First-principles data

According to MACE-MPA-0 (machine-learned potential), Co6NiTa2Ti2 [P3m1] has a lowest optical phonon at the zone centre (negative if imaginary) of 53.64 cm⁻¹.
At the PBEsol level, Rh3Ni5 [I-4m2] shows a lowest optical phonon at the zone centre (negative if imaginary) of 133.3 cm⁻¹.
According to PBEsol, ZnMoO3 [R3c] has a lowest optical phonon at the zone centre (negative if imaginary) of 24.77 cm⁻¹.
According to PBEsol, WCo2Pt [P4/mmm] has a lowest optical phonon at the zone centre (negative if imaginary) of 40.88 cm⁻¹.
According to MACE-MPA-0 (machine-learned potential), AgAlS2O8 [C2/m] has a lowest optical phonon at the zone centre (negative if imaginary) of 28.69 cm⁻¹.
At the PET-OMat-S (machine-learned potential) level, TlInMnSnI6 [R3] shows a lowest optical phonon at the zone centre (negative if imaginary) of 29.55 cm⁻¹.
At the PBEsol level, MgZnLa2In2 [Immm] shows a lowest optical phonon at the zone centre (negative if imaginary) of 46.35 cm⁻¹.
At the PBEsol level, CsSrH3 [Pm-3m] shows a lowest optical phonon at the zone centre (negative if imaginary) of 64.63 cm⁻¹.
At the rVV10 level, SiH3BrClF [Pnma] shows a lowest optical phonon at the zone centre (negative if imaginary) of 13.24 cm⁻¹.
According to PET-MAD-S 1.6 (machine-learned potential), FrRb2VTe4 [I-42m] has a lowest optical phonon at the zone centre (negative if imaginary) of 27.77 cm⁻¹.
According to MACE-MPA-0 (machine-learned potential), La3Mn2N3P2 [I4/mmm] has a lowest optical phonon at the zone centre (negative if imaginary) of 77.64 cm⁻¹.
According to MACE-MPA-0 (machine-learned potential), CsPtO6I [P312] has a lowest optical phonon at the zone centre (negative if imaginary) of 24.00 cm⁻¹.
According to PET-MAD-S 1.6 (machine-learned potential), Mg4S2SeTe [P3m1] has a lowest optical phonon at the zone centre (negative if imaginary) of 26.82 cm⁻¹.
At the PBEsol level, NbPd [P4/nmm] shows a lowest optical phonon at the zone centre (negative if imaginary) of 135.9 cm⁻¹.
According to r2SCAN+D3(BJ), C10H24Cu2N4O8 [P-1] (0.5 GPa) (remark: not the ground state) has a lowest optical phonon at the zone centre (negative if imaginary) of 60.21 cm⁻¹.
At the PBEsol level, PdAu5Zn4 [Cmmm] shows a lowest optical phonon at the zone centre (negative if imaginary) of 60.75 cm⁻¹.